* perovskite SrTiO3 with 4 Ca for Sr in 8 formula units, one quasi-random cell, (001) film at 0% biaxial strain, space group Pm, pseudocubic axes a ≤ b: DFT-LDA (remark: not checked against measurements; for one orientation of the dopants) lattice parameter a 3.823 Å, unit cell parameter b 3.823 Å, unit-cell edge length c 3.810 Å, volume per formula unit 55.67 Å^3
* freestanding HfO₂ membrane with (011) faces and 8 cation layers, derived from the polar oIII polymorph (Pca2_1), bulk polarization along c, pristine surfaces, named by the polarization of the unrelaxed slab: r²SCAN+rVV10 (remark: not checked against measurements; the film left that phase as it relaxed, and what it became depends on the search) d_7,8 (cation layers numbered from the P+ surface) 1.126 Å
* H₂O(a) + Cl(a) → HCl(a) + OH(a) on RuAl(100) (Al-terminated): rev-vdW-DF2 (remark: not checked against measurements) surface reaction energy ΔE, each adsorbate in its own cell 0.86 eV
* ZnInGaO4 (space group R3m), ordered model: r2SCAN meta-GGA smallest eigenvalue of the on-site force-constant matrix of Zn 10.4 eV/Å², Zn self-force constant in the principal direction of intermediate stiffness 10.4 eV/Å², on-site force constant of Zn along the stiffest direction 11.1 eV/Å²
* gas-phase ligand-exchange reaction TaF₅ + SiH₂Cl₂ → TaHF₄ + SiHCl₂F: r²SCAN-D4//ωB97X-D3(BJ) (remark: not checked against measurements) enthalpy change of the reaction at 298 K 33.7 kJ/mol
* Ti(CH₃)Br₃(ads) → TiBr₃(ads) + CH₃(ads) on γ-TiAl(110) with Al termination: optB88-vdW//rev-vdW-DF2 (remark: the same calculation in rev-vdW-DF2 missed its lab check) reaction barrier measured from the adsorbed reactant 0.62 eV
* oxidation of the Ge–Ge bond in the germanium cluster model Ge(GeH₃)₂F–GeH₃ by HO₂⁻ in aqueous solution, explicit solvation by 3 extra waters, 1 molar etchant, oxidation in more than one elementary step: ωB97M-V/C-PCM//B3LYP-D4 (remark: this method missed its lab check) ΔG of the reactant complex vs. separated reactants (25 °C) 12.4 kJ/mol, ΔG(INT) vs. separated reactants (adduct, 25 °C) -18.9 kJ/mol, Gibbs free energy of TS2 (Ge–O bond formation, Ge–Ge and O–O bond cleavage) relative to the separated reactants at 25 °C 65.7 kJ/mol, Gibbs energy ΔG of the post-reactive complex relative to the reactants at infinite separation (25 °C) -379.2 kJ/mol
* the gas-phase ion-pair formation e⁻ + GeCp(OH) → Ge(OH)⁺ + Cp⁻ + e⁻: r²SCAN-D4//ωB97X-D3(BJ) (remark: not checked against measurements) minimum energy thermochemically required for the reaction at 0 K 8.04 eV
* gas-phase dissociative electron attachment e⁻ + AsHMe → AsMe + H⁻: r²SCAN-D4//ωB97X-D3(BJ) (remark: not checked against measurements) minimum energy thermochemically required for the reaction at 0 K 2.20 eV
* ordered Hf₀.₅Zr₀.₅O₂ (space group Pc), Co-for-Hf substitution (CoHf), total magnetic moment 3 μB for q = -2 and 2 μB for q = -3: HSE06 hybrid DFT (remark: the host itself traps this carrier about as well) E(3−/2−) - E_VBM 5.48 eV, E_CBM - E(3−/2−) 0.14 eV
* gaseous ReO(OH), name: hydroxooxorhenium: PBE0-D3(BJ)//ωB97X-D3(BJ) (remark: the singlet is spin-contaminated, so the true gap is probably about twice this) triplet-to-singlet electronic energy change 0.34 eV
* amorphous SiO₂ after drying, with exposed, strained Si and a free OH coverage of 1.4 per nm², reaction MoO2Cl2 → MoO2Cl2* (in which the surface's O-Si bond parts) at a full inhibitor layer of aniline (bound by aniline → C6H6N* + H*; 1.4 per nm²), less one molecule per cell,, lateral cell area: 1.45 nm²: r²SCAN+rVV10 (remark: not checked against measurements; one patch of a glass that a learned potential made; the slab has a lower form) final-state energy with products adsorbed, relative to reactants at infinite separation -2.13 eV
* bcc Ta, substitutional Re impurity (ReTa): r2SCAN meta-GGA (remark: the same calculation in PBEsol missed its lab check) triply degenerate eigenvalue of the elastic dipole tensor (> 0 for dilatation of the crystal) -5.3 eV
* Σ51 (551)[1-10] symmetric tilt grain boundary in rock-salt TiC: LAK + Landauer transport (remark: the same calculation in r2SCAN missed its lab check on pure metals' clean boundaries) RA 8.62 fΩ m², average reflection probability R 73.8 %, Landauer conductance per unit area 0.08554 ×10¹⁵ S/m²
* gaseous MoO2(OMe)⁺, singlet, cation of: methoxodioxomolybdenum: ωB97X-D3(BJ) shortest Mo–O bond length (central atom to ligand) 1.647 Å, maximum Mo–O distance (central atom to ligand) 1.783 Å, smallest ∠(O–Mo–O) 106 °, largest ∠O–Mo–O 110 °
* amorphous In-Zn-O with In:Zn = 1:3, O atom (bonded to 3 In and 1 Zn; 2.71 Å from the defect) at interstitial H (charge -1; as H on metal; nearest metals Zn at 1.6 Å, Zn at 1.7 Å, In at 2.7 Å, Zn at 2.7 Å and In at 2.8 Å): r2SCAN meta-GGA (remark: such values missed their lab check; a learned potential made the glass; usually not the lowest form at this charge) NQCC C_Q for ¹⁷O 2.90 MHz, EFG tensor asymmetry 0.14